{"compound": "Na2PdC2", "space_group": "P-3m1, No. 164", "system": "uniaxial strain ε = -3.6% along [0001]", "method": "DFT (PBEsol)", "lowest optical phonon at the zone centre (negative if imaginary) [cm⁻¹]": 84.97}
{"compound": "Mn2FeNi", "space_group": "Pmm2, No. 25", "system": "pressurized to 4 GPa", "method": "PET-OMat-S (machine-learned potential)", "lowest optical phonon at the zone centre (negative if imaginary) [cm⁻¹]": 136.0}